formula & case & functional & remark & result \\
\hline
gaseous Se(NHMe)2 & name: bis(methylamido)selenium & ωB97M-V//ωB97X-D3(BJ) & the ion is at best metastable & Se 4p share of the extra electron's orbital in the fragmented anion 84 %; N 2p share of the extra electron's orbital in the fragmented anion 11 %; root-mean-square radius of the extra electron's orbital in the fragmented anion 1.7 Å \\
gaseous SeH(NMe2) & name: (dimethylamido)hydridoselenium & ωB97M-V//ωB97X-D3(BJ) & - & Se 4p share of the extra electron's orbital in the fragmented anion 95 %; root-mean-square radius of the extra electron's orbital in the fragmented anion 1.7 Å \\